Formula  Space group  Theory  Remark  top zone-centre optical mode [cm^-1]
Hg2MgTe3  P-3m1  PET-OMat-S (machine-learned potential)  without LO-TO splitting  163
ZrTiSn2S8  C2/m  PET-OMAD-S (machine-learned potential)  without LO-TO splitting  336